DFT results

PBEsol+DMFT gives the (10-10) facet of Rb2LiTiCl6 (P-3m1) (12.1-Å-thick slab) a largest paramagnetic-state d-shell local moment at long times of 0.992 μ_B and a largest instantaneous d-shell magnetic moment of 1.389 μ_B.

r2SCAN+D3(BJ) gives MgCd2ZnSe4 (P3m1) (remark: doubtful: it includes the strain energy of another functional's geometry) an enthalpy of formation of -0.92 eV/atom.

DFT (r2SCAN) predicts that BaAg2 (P6/mmm) has a calculated band gap of 0.00 eV.

SevenNet-0 (machine-learned potential) predicts that the (1 0 0) facet of Sc2Pd2Ga (Immm) (6.4-Å-thick slab) has a surface energy of 1.14 J/m².

DFT (r2SCAN) predicts that a substitutional Ga impurity at the Zn site (site 1 of 2) in monoclinic ZnAs2 (on 1 of 16 sublattice sites) (remark: doubtful) has a substitution energy E_sub of 0.46 eV.

DFT-PBEsol predicts that RbCrSe2 (P-3m1) has a mean atomic volume of 24.0 Å3/atom.

DFT-PBEsol gives a substitutional Mg impurity at the Nb site (site 2 of 2) in NbIr (Pmma) (on 1 of 12 sublattice sites) a D(E) averaged from about 0.4 eV below to about 0.4 eV above EF of 0.756 states/eV per atom.

DFT (r2SCAN) predicts that Cu2AlGaBr8 (C2) has an enthalpy of formation of -1.01 eV/atom.

r2SCAN+D3(BJ)-ATM predicts that the (0 1 0) facet of In2Ga3N3As2 (Cm) (3.6-Å-thick slab) has a surface energy of 0.59 J/m².

DFT-PBEsol predicts that K3ScH5F (P1) (remark: doubtful) has a hole effective mass mh* harmonically averaged over directions of 2.937 m_0.

rev-vdW-DF2 gives YbNi2Ge2 (I4/mmm) a D(E) averaged from about 0.2 eV below to about 0.2 eV above EF of 0.626 states/eV per atom.

PBEsol+DMFT predicts that CrPt4PdP (P4/mmm) has a largest paramagnetic-state d-shell local moment at long times of 3.759 μ_B and a largest instantaneous d-shell magnetic moment of 3.950 μ_B.

DFT (r2SCAN) gives a neutral Pd self-interstitial in SrPd2InSi (P4/nmm) (30-atom simulation cell) a maximum host-atom displacement of 0.453 Å.

MS-PBEl gives the (1 1 0) facet of Zr2ZnIn (P4/mmm) (8.6-Å-thick slab) (remark: doubtful: it includes the strain energy of another functional's geometry) a surface energy of 1.42 J/m².

DFT-PBEsol predicts that a substitutional Pb impurity at the Al site in L21-TiNi2Al (on 1 of 8 sublattice sites) has an a of 5.868 Å, an average of the 8 shortest interatomic distances from the doping site of 2.672 Å and a relative change in mean atomic volume of 2.168 %.

DFT-PBEsol gives the (10-11) facet of V7Co6 (R-3m) (8.0-Å-thick slab) an E_vac − EF of 4.50 eV.

DFT-PBEsol predicts that the (100) surface of Ca2CuFeO3Se (P4/nmm) (7.6 Å film) has an E_vac − EF of 3.72 eV.

LDA+U gives a two-dimensional structure of NiCO5 (P1) (2-layer stack) (remark: doubtful: the run may have ended in a false, metastable or unconverged electronic or spin state) a largest local spin magnetic moment μ_spin of 1.521 μ_B.

DFT-PBEsol gives a neutral Cu vacancy in La2Cu3Si (P63/mmc) (36-atom cell) a D(E) averaged from about 0.4 eV below to about 0.4 eV above EF of 0.447 states/eV per atom.

DFT (LDA) gives a neutral Pb vacancy (next to 2 S and 2 Se) in PbCd3S3Se (Cm) (32-atom simulation cell) a calculated energy gap between occupied and unoccupied states of 0.000 eV.

DFT-PBEsol gives a substitutional Zn impurity at the Ni site in Pd4NiCuSn2 (Pmmm) (on 1 of 4 sublattice sites) a D(E) averaged from about 0.4 eV below to about 0.4 eV above EF of 0.443 states/eV per atom.

HSE06+D3 gives Mg2SbAsSe6 (R3) an onset of the high-absorption region (α ≥ 10/μm) of 2.475 eV, a reflectivity at 589 nm of 25.53 %, a RI at 589 nm of 3.042, an extinction coefficient at 589 nm of 0.004, a RI at 193 nm of 2.263 and an extinction coefficient at 193 nm of 1.442.

TM predicts that the (110) surface of MnCu2Al Heusler alloy (Fm-3m) (8.3 Å film) has a D(E) averaged from about 0.2 eV below to about 0.2 eV above EF of 0.479 states/eV per atom and a largest local spin magnetic moment μ_spin of 3.867 μ_B.

DFT (r2SCAN) predicts that a substitutional Pb impurity at the Na site (site 2 of 2) in Na3Sn2F6Cl (R-3c) (on 1 of 6 sublattice sites) has a substitution energy E_sub of 3.56 eV.

MS0 gives the (11-20) facet of Ti4C3O (R-3m) (4.6-Å-thick slab) a D(E) averaged from about 0.2 eV below to about 0.2 eV above EF of 0.302 states/eV per atom.

DFT (r2SCAN) gives a (100) thin film of LaRhPdSbAs (approximately 9 Å thick, indexed in the unit cell of the ordered structure) a calculated band gap of 0.00 eV.

hybrid DFT (HSE06) predicts that a substitutional N impurity at the O site (site 1 of 9) in US2O9 (P-1) (on 1 of 18 sublattice sites) (remark: doubtful: it includes the strain energy of another functional's geometry) has a substitution energy E_sub of 4.96 eV.

r2SCAN+D3(BJ)+SOC predicts that a two-dimensional structure of Zr2TiSe3Te3 (Cm) (1-layer slab) has an E_vac − EF of 5.05 eV.

r2SCAN+SOC gives a substitutional Br impurity at the Te site (site 1 of 2) in Cu2CdGeSTe3 (Cm) (on 1 of 12 sublattice sites) (remark: doubtful: it includes the strain energy of another functional's geometry) a substitution energy E_sub of 0.03 eV.

PET-OMat-S (machine-learned potential) gives SrScCuSeTe2 (Cmcm) a modulus of rigidity (Hill average) of 26.81 GPa, a Young's modulus (Voigt–Reuss–Hill average) of 67.42 GPa, a ν_VRH of 0.257, a speed of sound (longitudinal, polycrystalline) of 3.821 km s⁻¹, a polycrystalline transverse sound velocity of 2.184 km s⁻¹ and a θD from the mean sound velocity of 243.6 K.

MACE-MPA-0 (machine-learned potential) gives a neutral Ba self-interstitial in Ba8RhPt3 (R-3m) (24-atom simulation cell, with respect to the elemental phases) an energy of formation of 1.56 eV.

hybrid DFT (HSE06) predicts that a neutral O interstitial in Cd2Zn6S5Te3 (P3m1) (48-atom simulation cell) has a calculated maximum gap around the Fermi energy of 1.167 eV and a calculated energy gap between occupied and unoccupied states of 1.167 eV.